Computed values

HgMg<sub>2</sub>Se<sub>5</sub>Zn<sub>2</sub> (I-4m2) | DFT-PBEsol | V/N: 25.1 Å³ per atom
BiCa<sub>4</sub>OPt (I4mm), neutral Ca<sub>Bi</sub> defect, 35-site supercell | DFT-HSE06 | electronic DOS in a window of about ±0.4 eV centered on the Fermi energy: 0.335 states/eV per atom
Au<sub>2</sub>LaNi (Cmcm) | DFT-HSE06 (remark: doubtful: it includes the strain energy of another functional's geometry) | E<sub>f</sub>: -0.60 eV/atom
C<sub>4</sub>HfSi<sub>2</sub>W(11-20) surface (P3m1), 8.0 Å thick layer | DFT-HSE06 | theoretical min. direct gap: 0.687 eV
AgRbS<sub>3</sub>(001) surface (C2/c), 10.5 Å thick layer | DFT-PBEsol | surface energy γ: 0.14 J m-2
AgPd<sub>2</sub>Sr<sub>5</sub> (Fmmm), neutral V<sub>Sr</sub> defect (4-fold site), pure-element reservoirs, 32-atom supercell | DFT-HSE06 (remark: doubtful: it includes the strain energy of another functional's geometry) | ΔE<sub>f</sub>: 0.52 eV
TiSn2 (Fddd), (010) surface, 7.3 Å film | DFT-HSE06 | theoretical bandgap energy: 0.00 eV
LaGeI (P-3m1), sheet, 2 layers | rVV10 (remark: doubtful) | work function φ: 4.19 eV
ordered Y<sub>3</sub>In<sub>0.75</sub>Al<sub>0.25</sub> (P4/mmm), neutral V<sub>Y</sub> defect (site 1 of 5), 32-site supercell | DFT-r2SCAN | mean outward relaxation of the nearest neighbours around the defect: -0.113 Å | largest host-atom relaxation distance: 0.190 Å
MoNiAl10 (R-3), Li substituting for Ni, 1 in 4 | DFT-r2SCAN | lattice parameter a: 4.896 Å | cell length c: 26.15 Å | average nearest-neighbor distance at the 12-coordinate dopant site: 2.784 Å | change in cell volume per atom: 0.859 %
γ-InSe (R3m), sheet, 2 layers | MACE-MPA-0+D3(BJ) (machine-learned potential) | energy of cleavage: 0.29 J m-2
karrooite (MgO<sub>5</sub>Ti<sub>2</sub>) (Cmcm), Cu<sub>Mg</sub> defect, sublattice concentration 1/6 | DFT-r2SCAN | total spin moment per cell: 1 μ_B | maximum atom-resolved spin moment: 0.695 μ_B
BaCaMg (C2/m), Zr substituting for Ca, 1 in 12 | r2SCAN+D3(BJ)+SOC | electronic DOS in a window of about ±0.4 eV centered on the Fermi energy: 1.220 states/eV per atom
ordered SrGa<sub>1.5</sub>Al<sub>0.5</sub> (P-6m2), Sn<sub>Ga</sub> defect (site 2 of 3), sublattice concentration 1/12 | BEEF-vdW | electronic DOS in a window of about ±0.4 eV centered on the Fermi energy: 0.432 states/eV per atom
SrGaSi (I41md), neutral Ga vacancy, 30-atom cell | AM05 | electronic DOS in a window of about ±0.4 eV centered on the Fermi energy: 0.431 states/eV per atom
As<sub>2</sub>La<sub>3</sub>S (Immm) | r2SCAN+SOC | E<sub>f</sub>: -2.09 eV/atom